Simulation summary

At the DFT (r2SCAN) level, a neutral Sn vacancy defect in Ca6Sn2O in Fm-3m (supercell of 36 atoms) shows an average nearest-neighbor outward relaxation at the defect site of 0.056 Å and a maximum host-atom displacement Δr_max of 0.056 Å. According to DFT (r2SCAN), the (11-20) surface of ScAgGa in P63/mmc (6.7 Å film) has an average distance from each atom to its closest neighbor of 2.724 Å, a slab thickness between the outermost nuclei of 4.759 Å and a smallest interatomic separation of 2.593 Å. According to DFT-PBEsol, a (001)-oriented YAl surface in Cmcm (thickness t = 11.0 Å) has an electronic DOS in a window of about ±0.2 eV centered on the Fermi energy of 0.858 states/eV per atom. According to SevenNet-0 (machine-learned potential), Sc6IrCo5 in Cmmm has a wavenumber of the lowest-lying optical phonon at the Brillouin zone centre (negative if imaginary) of 54.05 1/cm.